First-principles data

[HSE06] Si2N2O on Si(001), Si atom (bonded to 1 O at 1.66 Å and 3 Si at 2.41 to 2.47 Å; 1.4 Å from the defect's centre; 0.6 Å into the Si from the interface) at an O vacancy (charge 0; 0.1 Å into the Si from the interface) in a stack (remark: one small model of the interface): q_IAO(Si) in the ground state = 0.51 e
[HSE06] nitrided SiO2 layer on the basal faces of 4H-SiC, Si atom (bonded to 1 H at 1.47 Å, 2 O at 1.63 to 1.64 Å and 1 N at 1.72 Å; bonded to the added H; 1.8 Å into the amorphous SiO2 from the interface at the Si face (0001) of 4H-SiC) at an O vacancy with added H (charge -1; 1.6 Å into the amorphous SiO2 from the interface at the Si face (0001) of 4H-SiC) in a stack (remark: one small model of the interface; a lower structure may be missing): q_IAO(Si) in the ground state = 1.46 e
[HSE06] Si3N4 on the polar faces of Al0.25Ga0.75N, Si atom (bonded to 3 N at 1.79 to 1.86 Å and 1 Ga at 2.47 Å; 1.6 Å from the defect's centre; 0.8 Å into the amorphous Si3N4 from the interface at the N face (000-1) of Al0.25Ga0.75N) at an N vacancy (charge -1; 0.8 Å into the Al0.25Ga0.75N from the interface at the N face (000-1) of Al0.25Ga0.75N) in a stack (remark: one small model of the interface): q_IAO(Si) in the ground state = 1.05 e
[HSE06] SiO2/GaN system (polar GaN orientations), Si atom (bonded to 2 O at 1.57 to 1.67 Å, 1 N at 1.80 Å and 1 Si at 2.37 Å; 1.5 Å from the defect's centre; 1.0 Å into the amorphous SiO2 from the interface at the N face (000-1) of GaN) at an O vacancy (charge 0; 1.3 Å into the amorphous SiO2 from the interface at the N face (000-1) of GaN) in a stack (remark: one small model of the interface): q_IAO(Si) in the ground state = 1.25 e